r2SCAN ΔSCF on r2SCAN+rVV10 geometries predicts that a surface Hf atom (bonded to 4 F and 4 O; 2.2 Å below the adsorbate-free surface's top heavy atom) beside intact adsorbed SiH3(NiPr2) on fluorinated monoclinic HfO2(-111) surface (18.3 F/nm²) (coverage 0.76 × 10¹⁴ cm⁻²) (remark: its lab check passed, but had no case like this; the surface is metastable, as it has a lower form; its calibration, in a metal, may not carry over; a bond of the surface opens; less sure, as electrons probably drifted into a level that the hole pulls down; less sure for a transition metal in a compound) has an EB(Hf 4f7/2) (adsorbate-free surface E_vac = 0, calibrated to one experimental line) of 24.61 eV.